Computed values

Sr2Pt8Sb5P7 (P1) was studied in TPSS (remark: doubtful: it includes the strain energy of another functional's geometry), where its ΔE_mix vs. C2/c SrPt4Sb6 and C2/c SrPt4P6 equals 63.68 meV per atom.